First-principles data

r²SCAN+rVV10//rev-vdW-DF2 gives WCl6 adsorbed on Si-terminated tetragonal WSi2(112) precovered with 4.8 I per nm² (1.24 nm² cell) (remark: the same calculation in rev-vdW-DF2 missed its lab check on clean surfaces; the layer rearranges into a higher form than its reference, and a lower one may exist; an adsorbed state may be short-lived; it binds differently on the clean surface) a change in adsorption energy from the clean surface (positive if weaker) of 2.21 eV.
DFT (r2SCAN) gives an O atom (bonded to 1 In and 3 Zn; 2.65 Å from the defect) at interstitial H (charge -1; as a hydroxyl; nearest metals Zn at 2.3 Å, Zn at 2.4 Å, Zn at 2.5 Å, In at 2.9 Å and Zn at 2.9 Å) in a-InGaZnO (In:Ga:Zn = 5:1:6) (remark: not checked against measurements; a learned potential made the glass; it may ionize in a larger cell; metals trap two of the electrons, and in HSE06 such forms are almost never as stable as charge +1; includes a lasting rearrangement of the glass; without the cell's charged background, about 0.2 eV higher per unit of positive charge; with the core hole its sign may differ) an initial-state O 1s binding-energy shift (relative to its element's mean in the defect-free film) of 0.03 eV and an initial-state O 1s binding-energy shift (relative to the same atom without the defect) of -0.10 eV.
DFT-PBEsol predicts that the band of the bend of OH bonded to two Hf (the lower in wavenumber of 2 such; one mode per cell) at the reacting site before the step O-H* + GaEt3 → O-GaEt2* + C2H6 on hydroxylated monoclinic HfO2(-111), with 2.3 terminal OH and 2.3 bridging OH per nm² (1.3 nm² cell) (remark: not checked against measurements) has an infrared intensity (per cell, field normal to the surface) of 25 km/mol.
DFT (r2SCAN) predicts that interstitial hydrogen near the interface between amorphous ZrO<sub>2</sub> and the underlying amorphous Al<sub>2</sub>O<sub>3</sub> (0.3 Å inside a-Al<sub>2</sub>O<sub>3</sub> from interface 2, coordinated by 1 O (q = +1) or 2 Zr (q = -1), E<sub>F</sub> = E<sub>V</sub> of a-ZrO<sub>2</sub>, H<sub>2</sub> molecule reference) (remark: one site in one model; not checked against measurements) has a formation energy (charge -1) of 3.42 eV.
PBE0-D3(BJ)//ωB97X-D3(BJ) predicts that the gas-phase protolysis Pt(CH3)I(CO)2 + HI → PtI2(CO)2 + CH4 (remark: the same calculation in ωB97M-V missed its lab check on transition metals' reaction enthalpies) has a reaction enthalpy at 298 K of -122.1 kJ/mol.
rev-vdW-DF2 predicts that the band of the umbrella of CH3 bonded to three Mo (mixed with the antisymmetric deformation of CH3 bonded to three Mo; one mode per cell) at the reacting site after the step OMe* → O* + CH3* (earlier: OMe is adsorbed alone) on bare Mo(110) (1.1 nm² cell) (remark: not checked against measurements; the product may have lower forms) has an infrared intensity (per cell, field normal to the surface) of 11 km/mol.
RPBE//rev-vdW-DF2 gives cyclo[CCHCHCH(O)CHCH]_ad + O_ad → cyclo[CCCHCH(O)CHCH]_ad + OH_ad on the (100) surface of Ir (remark: not checked against measurements) a reaction energy (each species adsorbed separately) of -0.15 eV.
r²SCAN+rVV10 gives the reaction Hf* + 4 F* + 4 HBr(g) → Hf vacancy + HfBr4(g) + 4 HF(g) at a top Hf atom (originally bonded to 6 F; already out on the surface, 6.3 Å from its lattice site) on F-terminated m-HfO<sub>2</sub>(-111) (18.3 F nm⁻²) (restructured surface, 1.31 nm² supercell) (remark: this method missed its lab check on which materials etch; the surface has many rebuilt forms, and lower ones may exist; the surface is metastable, as it has a lower form) an overall reaction energy per atom removed of 3.35 eV.
HSE06 ΔSCF on r²SCAN+rVV10 geometries gives a surface As atom (bonded to 3 In, and to Al of the adsorbate; 0.2 Å below the adsorbate-free surface's top heavy atom; one of 2 alike) beside the adsorbed product of the step AlMe3 → AlMe2* + Me* on clean InAs(110) (surface coverage 0.64 nm⁻²) (remark: its lab check passed, but had no case like this; the product may have lower forms) a core-level As 3d5/2 binding-energy shift (relative to the substrate's own line) of -0.03 eV.
HSE06 on r²SCAN geometries gives an O atom (bonded to 2 In and 1 Ga; 4.00 Å from the defect) at interstitial H (charge +1; as a hydroxyl; nearest metals Ga at 2.4 Å, In at 2.6 Å, In at 2.7 Å, In at 2.9 Å and In at 3.1 Å) in amorphous ternary oxide containing indium and gallium in a mole ratio of 3 to 1 (remark: such values missed their lab check; a learned potential made the glass) a quadrupole coupling C_Q of ¹⁷O of 3.61 MHz.
DD-PBE0 on HSE06 geometries gives the complex formed by a Bi substitutional and a S substitutional (Bi<sub>Ge</sub>–S<sub>Ge</sub>) in germanium (at the measured lattice, charge 0, spin 1/2, about Cs symmetry, nucleus: Ge with 4 Ge at 2.45 Å, 4.0 Å from the atom with the most spin, mean of 2 alike) (remark: this charge is never the stable one; sensitive to the k-mesh; the isotropic part lacks core polarization) an isotropic ⁷³Ge hyperfine coupling a of -24.3 MHz and an axial ⁷³Ge hyperfine coupling b (A∥ = a + 2b) of -1.63 MHz.
r²SCAN+rVV10 predicts that a C atom (in a molecule with no bond to the surface; bonded to H and 2 C; one of 5 alike) of intact adsorbed aniline on H/Ru(0001) (1 ML, fcc hollow) (surface coverage 0.99 nm⁻²) has a bond length C-H of 1.09 Å, a shortest bond length C-C of 1.39 Å, a longest bond length C-C of 1.40 Å and a height above the adsorbate-free surface's top heavy atom of 3.6 Å.
rev-vdW-DF2 gives the conversion of 5 gaseous Mo(C<sub>6</sub>H<sub>6</sub>)<sub>2</sub> and 3/2 gaseous Si<sub>2</sub>H<sub>6</sub> into solid Mo<sub>5</sub>Si<sub>3</sub>, 10 gaseous C<sub>6</sub>H<sub>6</sub> and 9/2 gaseous H<sub>2</sub> (remark: this method missed its lab check, putting depositions too far uphill) an electronic reaction energy of -11.18 eV, a reaction free energy with each gas at 1 bar (200 °C) of -16.50 eV, a reaction free energy with each gas at 1 bar (300 °C) of -17.57 eV and a reaction free energy with each gas at 1 bar (400 °C) of -18.64 eV.
DFT (r2SCAN) gives a Zn atom (bonded to 4 O; 3.36 Å from the defect) at an O vacancy holding two H (charge 0; as two H on metals; the missing O was bonded to 1 Ga and 3 Zn; nearest metals Ga at 1.7 Å, Zn at 2.2 Å, Zn at 2.4 Å, Zn at 2.5 Å and Zn at 3.3 Å) in amorphous ternary oxide containing gallium and zinc in a mole ratio of 1 to 2 (remark: such values missed their lab check; a learned potential made the glass; includes a lasting rearrangement of the glass) a quadrupole coupling C_Q of ⁶⁷Zn of 25.2 MHz and a field-gradient asymmetry η of 0.20.
RPBE predicts that a near-interface O vacancy in HfO<sub>2</sub>/SiO<sub>2</sub>/strained Si<sub>0.5</sub>Ge<sub>0.5</sub>(001) (in-plane lattice constant of Si) (0.7 Å into the amorphous SiO2 from interface 1, the upper (001) face of Si0.5Ge0.5 against SiO2, total charge 0, reaction: Si-Si + H2O → Si-OH + H-Si) (remark: one path at one site in one model; not checked against measurements) has a forward barrier of 0.71 eV, a reverse barrier of 1.88 eV and a reaction energy (final less initial state) of -1.18 eV.
PBEsol on r²SCAN geometries gives Ca migration by the vacancy mechanism in Mo2C in Pbcn (on Mo's site, paired with a vacancy of Mo, axes a < c < b) (remark: the same calculation in r2SCAN missed its lab check) an activation energy of diffusion at a fixed vacancy concentration of 2.56 eV.
HSE06 on r²SCAN+rVV10 geometries predicts that a free-standing (001) slab of nonpolar orthorhombic (Pbcn) ZrO<sub>2</sub> with 6 cation layers (top and bottom surfaces each with 1 H<sub>2</sub>O added per 28 Å², Miller indices of the 5.0 × 5.6 × 5.2 Å cell) (remark: not checked against measurements; the Pbcn crystal isn't quite a minimum; it may have no barrier to the lower form; only metastable) has an energy relative to the bulk monoclinic (P21/c) phase and free H2O at 0 K of 312.3 meV per cation.
r²SCAN+rVV10 predicts that the etch step (*Ge)(*Si)GeF2 + HF(g) + H2O(g) → (*Si)GeF3 + *GeH + H2O(g) (HF breaking the Ge-Ge back bond, with H2O as the proton's relay; once the site has reacted with 1 HF) on (2×1) Si<sub>0.5</sub>Ge<sub>0.5</sub>(100) with one hydrogen atom chemisorbed on each atom of the surface dimers (the Ge atom with initial neighbours F 1.75 Å, F 1.77 Å, Si 2.39 Å, Ge 2.42 Å, cleaving its 2.42 Å bond, 1.22 nm² slab cell) (remark: one random arrangement of the alloy) has a change in the cell's outward dipole (at the transition state, from the surface before the step) of 0.37 e Å, a Hirshfeld charge of the reacting F atom (at the transition state) of -0.22 e, a Hirshfeld charge of the reacting O atom (at the transition state) of -0.11 e and a change in the cell's outward dipole (after the step, with any gaseous product gone, from the surface before the step) of -0.12 e Å.
r²SCAN+rVV10 with HSE06 band edges gives Gd replacing Cd (Gd<sub>Cd</sub>) in cadmium telluride (μ<sub>i</sub> = μ<sub>i</sub>(pure element) for every species) (remark: the guest's 4f shell is frozen; not checked against measurements) a formation energy with Fermi level in mid gap of -1.83 eV and a most stable charge with Fermi level in mid gap of 1 e.
PBEsol on HSE06 geometries predicts that S on Si's site next to Zn on Si's site in diamond cubic Si in Fd-3m (charge +1, spin 1/2, about Cs symmetry) (remark: probably depends on the cell's size) has a net spin on all the S atoms of 0.01 electrons, a net spin on all the Si atoms of 0.92 electrons and a net spin on all the Zn atoms of 0.07 electrons.
r²SCAN ΔSCF on r²SCAN+rVV10 geometries predicts that a Ga atom (in CH4GaO; bonded to O and C, and to 2 O of the surface) of the adsorbed product of the step O-GaMe2* + H2O → O-GaMe(OH)* + CH4 (earlier: GaMe3 binds at O-H and loses Me as CH4) on hydroxyl-terminated wurtzite ZnO(0001) with bridging OH at a surface density of 5.6 nm⁻² (surface coverage 0.92 nm⁻²) (remark: its lab check passed, but had no case like this; the slab has an unscreened polarization field; the slab's own field lowers the top's lines by roughly 0.2 eV against the substrate's; its calibration, in a metal, may not carry over; the product may have lower forms) has a core-level Ga 2p3/2 binding energy (from the vacuum level of the adsorbate-free surface, calibrated to one measured line) of 1120.28 eV.
r²SCAN molecular dynamics predicts that one impact of a neutral 50 eV Ar atom on clean (111)-oriented copper surface (target at 0 K, bombarded at 75° to the normal, line of incidence 1.76 and 1.16 Å from two Cu atoms in the top surface plane, depth zero at the highest host atom, negative on the vacuum side) (remark: one trajectory, not a mean) has a gain in potential energy (at 0.8 fs) of -0.03 eV, a gain in potential energy (at 5 fs) of -0.03 eV, a gain in potential energy (at 9.2 fs) of -0.03 eV, a gain in potential energy (at 13.4 fs) of -0.02 eV, a gain in potential energy (at 17.6 fs) of 0.00 eV and a gain in potential energy (at 21.8 fs) of 0.03 eV.
r²SCAN on HSE06 geometries predicts that the complex formed by As replacing N and Fe replacing Ga (As<sub>N</sub>–Fe<sub>Ga</sub>) in gallium nitride (charge +2, spin 5/2, about Cs symmetry, nucleus: Ga with 3 N at 1.89 to 1.90 Å and 1 As at 2.42 Å, 4.0 Å from the atom with the most spin, mean of 2 alike) (remark: a state with opposed spins is lower; not HSE06's ground state; not a gapped ground state in this method; the isotropic part lacks core polarization; in a test radical the isotropic part was over 25% off the all-electron value) has an isotropic ⁶⁹Ga hyperfine coupling a of -12.7 MHz and an axial ⁶⁹Ga hyperfine coupling b (A∥ = a + 2b) of 3.03 MHz.
r²SCAN+rVV10 predicts that a gain peak (mostly the scissor of CH2 bonded to C and Si) in the infrared difference spectrum (after less before, reacting groups only, field normal to the surface, 20 cm-1 line width) of the step O-H* + Si(nPr)Cl3 → O-Si(nPr)Cl2* + HCl on hydroxylated α-Al<sub>2</sub>O<sub>3</sub>(0001) with a bridging OH density of 15.3 nm⁻² (in-plane cell area of 1.4 nm²) (remark: such values missed their lab check in r2SCAN+rVV10; the product may have lower forms) has a harmonic wavenumber of 1439 cm-1.
DD-r²SCAN gives the complex formed by Ge replacing Si and a Na interstitial (Ge<sub>Si</sub>–Na<sub>i</sub>) in α-quartz silica in P3<sub>2</sub>21 (total spin moment of 1 μB in the 0 charge state and 0 μB in the -1 charge state, with a metastable structure in the -1 charge state) (remark: one charge is never the lowest (negative U)) a transition level above valence band (0/-1) of 7.40 eV and a transition level below conduction band (0/-1) of 3.18 eV.
DFT (r2SCAN) predicts that a Zn atom (bonded to 4 O; 2.91 Å from the defect) at an O vacancy holding one H (charge -1; as H on metal; the missing O was bonded to 2 In and 1 Ga; nearest metals In at 1.6 Å, Ga at 2.4 Å, In at 2.4 Å, Ga at 2.8 Å and Zn at 3.1 Å) in a-InGaZnO (In:Ga:Zn = 2:3:1) (remark: not checked against measurements; a learned potential made the glass; metals trap two of the electrons, and in HSE06 such forms are almost never as stable as charge +1; without the cell's charged background, about 0.2 eV higher per unit of positive charge; with the core hole its sign may differ) has an initial-state Zn 1s binding-energy shift (relative to its element's mean in the defect-free film) of -0.48 eV and an initial-state Zn 1s binding-energy shift (relative to the same atom without the defect) of -0.08 eV.
hybrid DFT (HSE06) gives an O vacancy with added Cl near the interface of HfO<sub>2</sub>/SiO<sub>2</sub> on Si(001) (0.1 Å into the amorphous SiO<sub>2</sub> from interface 1, the upper (001) face of silicon against SiO<sub>2</sub>) (remark: one site in one model) a net spin moment (charge state +1) of 0.00 μB, a length of the Cl atom's shortest bond, to Si (charge state +1) of 2.181 Å and an intrinsic atomic orbital (IAO) charge of the Cl atom (charge state +1) of -0.11 e.
PBEsol on r²SCAN geometries predicts that La diffusion via vacancies in tetragonal Ti<sub>2</sub>CN in I4<sub>1</sub>/amd (ordered alloy, substitutional on the Ti site, paired with a Ti vacancy) (remark: the same calculation in r2SCAN missed its lab check) has an activation energy of diffusion at a fixed vacancy concentration of 3.89 eV.
ωB97M-V//ωB97X-D3(BJ) gives the gas-phase ligand exchange W(CH3)6 + SiH3N(CH3)2 → W(N(CH3)2)(CH3)5 + SiH3CH3 (remark: not checked against measurements) an activation enthalpy at 298 K (from separated reactants, singlet path) of 139.5 kJ/mol.
HSE06 at r²SCAN's lattice predicts that the complex formed by Li replacing Be and a H interstitial (Li<sub>Be</sub>–H<sub>i</sub>) in wurtzite beryllium oxide in P6<sub>3</sub>mc (charge 0, Cs symmetry, local vibrational mode: the only one, mainly a stretch of O-H) (remark: rough, as the stretch pulls hard on its neighbours) has a harmonic wavenumber of 3822 cm-1.
r²SCAN with HSE06 band edges predicts that Se replacing O (Se<sub>O</sub>) in body-centered tetragonal niobium dioxide in I4<sub>1</sub>/a (at the 16f Wyckoff position with 3 Nb nearest neighbors averaging 2.04 Å, under the most favorable growth conditions for the defect, Δμ_Se = -0.86 eV and Δμ_O = -3.52 eV with respect to the pure elements) (remark: a lower state may be missing; not converged with the cell's size; not checked against measurements) has a formation energy with Fermi level at valence band top (charge 0) of 3.02 eV.
ωB97X-D3(BJ) gives the gas-phase ligand exchange Ir(acac)(cod) + BCl3 → Ir(cod)Cl + BCl2OC(CH3)(CHC(CH3)(O)) (acac: acetylacetonate, cod: 1,5-cyclooctadiene) a Ir-O distance (reacting bond in the first reactant) of 2.06 Å, a Ir-O Mayer bond order (reacting bond in the first reactant) of 0.87, a Hirshfeld charge on the Ir in the first reactant of 0.20 e, a B-Cl distance (reacting bond in the second reactant) of 1.74 Å, a B-Cl Mayer bond order (reacting bond in the second reactant) of 1.33 and a Hirshfeld charge on the B in the second reactant of 0.16 e.